Crystal & Case & Theory & Result \\
\hline
transition state 3 for the F⁻-mediated scission of the Si–O bond in SiF$_{3}$–OSiH$_{3}$ (model cluster for SiO$_{2}$) in water & 4 further explicit waters, etchant at 1 mol/L, associative path; at this point: 2 H transfers & ωB97M-V/SMD//B3LYP-D4 & Si–O(leaving group) Wiberg bond index 0.51; IAO partial charge of the central Si 1.95 e; IAO charge q(O) of the leaving atom -1.00 e \\
third transition state in the aqueous cleavage of the Si-O bond of Si(OH)3-OB(OH)3⁻ (a cluster model of borosilicate glass) by water (helped by NH3) & 3 further explicit waters, etchant at 1 mol/L, associative path; at this point: Si-O breaks & ωB97M-V/SMD//B3LYP-D4 & Si–O(leaving group) Wiberg bond index 0.21; IAO partial charge of the central Si 1.89 e; IAO charge q(O) of the leaving atom -0.76 e \\
third transition structure of water cleaving the Si-O bond of Si(OSiH$_{3}$)$_{2}$F-OSiH$_{3}$ (SiO$_{2}$ cluster model) in aqueous solution & 3 further explicit waters, in pure water, associative path; at this point: H transfer & ωB97M-V/SMD//B3LYP-D4 & Si–O(leaving group) Wiberg bond index 0.67 \\
first transition state in the aqueous cleavage of the Si-O bond of Si(OH)3-OB(OH)3⁻ (a cluster model of borosilicate glass) by F⁻ with NH4⁺ & 3 further explicit waters, etchant at 1 mol/L, its parts already together, associative path; at this point: Si-F forms & ωB97M-V/SMD//B3LYP-D4 & Si–O(leaving group) Wiberg bond index 0.75; IAO partial charge of the central Si 1.89 e; IAO charge q(O) of the leaving atom -0.91 e; forming-bond Si–F Wiberg index 0.27 \\